compound, space group, functional, result
tetragonal YRhPdSb, P4/nmm, r2SCAN meta-GGA, transport spin polarization (negative if minority spins dominate) -2 %; minimum plasma energy ħω_p over all directions 2.74 eV; max. eigenvalue of the ω_p tensor 3.49 eV; ρλ figure of merit 21.5 10⁻¹⁶ Ω m²; ρλ along the best axis 16.6 10⁻¹⁶ Ω m²; ρλ figure of merit along the least favorable axis 25.2 10⁻¹⁶ Ω m²
tetragonal Zn3Al, P4/mmm, r2SCAN meta-GGA, transport spin polarization (negative if minority spins dominate) 0.00 %; minimum plasma energy ħω_p over all directions 11.05 eV; max. eigenvalue of the ω_p tensor 11.43 eV; ρλ figure of merit 6.2 10⁻¹⁶ Ω m²; ρλ along the best axis 6.2 10⁻¹⁶ Ω m²; ρλ figure of merit along the least favorable axis 6.4 10⁻¹⁶ Ω m²
CdI2-type titanium ditelluride, -, r2SCAN meta-GGA, transport spin polarization (negative if minority spins dominate) 0.00 %; minimum plasma energy ħω_p over all directions 1.99 eV; max. eigenvalue of the ω_p tensor 3.37 eV; ρλ figure of merit 27.1 10⁻¹⁶ Ω m²; ρλ along the best axis 21.2 10⁻¹⁶ Ω m²; ρλ figure of merit along the least favorable axis 60.7 10⁻¹⁶ Ω m²
Li2In3Sn3, I-4m2, r2SCAN meta-GGA, transport spin polarization (negative if minority spins dominate) 0.00 %; minimum plasma energy ħω_p over all directions 3.39 eV; max. eigenvalue of the ω_p tensor 3.80 eV; ρλ figure of merit 28.5 10⁻¹⁶ Ω m²; ρλ along the best axis 26.2 10⁻¹⁶ Ω m²; ρλ figure of merit along the least favorable axis 34.7 10⁻¹⁶ Ω m²
tetragonal thallium bismuth selenide, P4/mmm, r²SCAN+rVV10, transport spin polarization (negative if minority spins dominate) 0.00 %; rms Fermi velocity 8.15 10⁵ m/s; minimum plasma energy ħω_p over all directions 3.57 eV; ρλ figure of merit 30.9 10⁻¹⁶ Ω m²; ρλ along the best axis 25.4 10⁻¹⁶ Ω m²; ρλ figure of merit along the least favorable axis 34.7 10⁻¹⁶ Ω m²
hexagonal MgTa3N4, P63/mmc, r2SCAN meta-GGA, transport spin polarization (negative if minority spins dominate) 0.00 %; minimum plasma energy ħω_p over all directions 2.13 eV; max. eigenvalue of the ω_p tensor 3.56 eV; ρλ figure of merit 17.0 10⁻¹⁶ Ω m²; ρλ along the best axis 13.7 10⁻¹⁶ Ω m²; ρλ figure of merit along the least favorable axis 33.8 10⁻¹⁶ Ω m²
rhombohedral Pd3Sb2Te2, R-3m, r2SCAN meta-GGA, transport spin polarization (negative if minority spins dominate) 0.00 %; minimum plasma energy ħω_p over all directions 2.69 eV; max. eigenvalue of the ω_p tensor 4.30 eV; ρλ figure of merit 18.9 10⁻¹⁶ Ω m²; ρλ along the best axis 15.6 10⁻¹⁶ Ω m²; ρλ figure of merit along the least favorable axis 32.9 10⁻¹⁶ Ω m²
rhombohedral Ag5Zn4Al, R-3m, r2SCAN meta-GGA, transport spin polarization (negative if minority spins dominate) 0.00 %; minimum plasma energy ħω_p over all directions 8.50 eV; max. eigenvalue of the ω_p tensor 8.97 eV; ρλ figure of merit 9.4 10⁻¹⁶ Ω m²; ρλ along the best axis 9.0 10⁻¹⁶ Ω m²; ρλ figure of merit along the least favorable axis 10.1 10⁻¹⁶ Ω m²
triclinic HgIn6Te4, P-1, r²SCAN+rVV10, transport spin polarization (negative if minority spins dominate) 0.00 %; rms Fermi velocity 7.17 10⁵ m/s; minimum plasma energy ħω_p over all directions 3.32 eV; ρλ figure of merit 28.8 10⁻¹⁶ Ω m²; ρλ along the best axis 24.1 10⁻¹⁶ Ω m²; ρλ figure of merit along the least favorable axis 34.7 10⁻¹⁶ Ω m²
tetragonal MgHg4Cd3, I4/mmm, r2SCAN meta-GGA, transport spin polarization (negative if minority spins dominate) 0.00 %; minimum plasma energy ħω_p over all directions 7.79 eV; max. eigenvalue of the ω_p tensor 8.56 eV; ρλ figure of merit 10.4 10⁻¹⁶ Ω m²; ρλ along the best axis 9.2 10⁻¹⁶ Ω m²; ρλ figure of merit along the least favorable axis 11.2 10⁻¹⁶ Ω m²
cubic Cs3In5Cl12, Im-3m, r²SCAN+rVV10, transport spin polarization (negative if minority spins dominate) 0.00 %; rms Fermi velocity 7.85 10⁵ m/s; minimum plasma energy ħω_p over all directions 2.99 eV; ρλ figure of merit 46.2 10⁻¹⁶ Ω m²; ρλ along the best axis 46.2 10⁻¹⁶ Ω m²; ρλ figure of merit along the least favorable axis 46.2 10⁻¹⁶ Ω m²
hexagonal AuZn2, P-62m, r2SCAN meta-GGA, transport spin polarization (negative if minority spins dominate) 0.00 %; minimum plasma energy ħω_p over all directions 6.04 eV; max. eigenvalue of the ω_p tensor 7.36 eV; ρλ figure of merit 12.5 10⁻¹⁶ Ω m²; ρλ along the best axis 11.9 10⁻¹⁶ Ω m²; ρλ figure of merit along the least favorable axis 13.8 10⁻¹⁶ Ω m²
rhombohedral SnF3, R-3c, r²SCAN+rVV10, transport spin polarization (negative if minority spins dominate) 0.00 %; rms Fermi velocity 7.35 10⁵ m/s; minimum plasma energy ħω_p over all directions 3.51 eV; ρλ figure of merit 30.4 10⁻¹⁶ Ω m²; ρλ along the best axis 30.0 10⁻¹⁶ Ω m²; ρλ figure of merit along the least favorable axis 30.6 10⁻¹⁶ Ω m²
rhombohedral SnCl3, R-3c, r²SCAN+rVV10, transport spin polarization (negative if minority spins dominate) 0.00 %; rms Fermi velocity 3.69 10⁵ m/s; minimum plasma energy ħω_p over all directions 2.12 eV; ρλ figure of merit 37.7 10⁻¹⁶ Ω m²; ρλ along the best axis 31.2 10⁻¹⁶ Ω m²; ρλ figure of merit along the least favorable axis 42.1 10⁻¹⁶ Ω m²
tetragonal TiTaN2, P4/mmm, r2SCAN meta-GGA, transport spin polarization (negative if minority spins dominate) 0.00 %; minimum plasma energy ħω_p over all directions 9.42 eV; max. eigenvalue of the ω_p tensor 9.65 eV; ρλ figure of merit 5.0 10⁻¹⁶ Ω m²; ρλ along the best axis 5.0 10⁻¹⁶ Ω m²; ρλ figure of merit along the least favorable axis 5.0 10⁻¹⁶ Ω m²
monoclinic Y2ThRu6, C2/c, r2SCAN meta-GGA, transport spin polarization (negative if minority spins dominate) 0.00 %; minimum plasma energy ħω_p over all directions 2.70 eV; max. eigenvalue of the ω_p tensor 3.95 eV; ρλ figure of merit 14.7 10⁻¹⁶ Ω m²; ρλ along the best axis 9.4 10⁻¹⁶ Ω m²; ρλ figure of merit along the least favorable axis 21.4 10⁻¹⁶ Ω m²